amorphous InGaZnO4 of low density (4.75 g/cm³), In atom (bonded to 5 O; 3.33 Å from the defect) at interstitial H (charge -1; as H on metal; nearest metals In at 1.7 Å, In at 3.0 Å, Ga at 3.2 Å, In at 3.3 Å and Zn at 3.6 Å) by r2SCAN meta-GGA (remark: not checked against measurements; a learned potential made the glass; usually not the lowest form at this charge; without the cell's charged background, about 0.2 eV higher per unit of positive charge; with the core hole its sign may differ) -> initial-state In 1s core-level shift (CLS) from the mean In binding energy in the defect-free film -0.03 eV, In 1s binding energy shift in the initial-state approximation, relative to the same atom without the defect 0.06 eV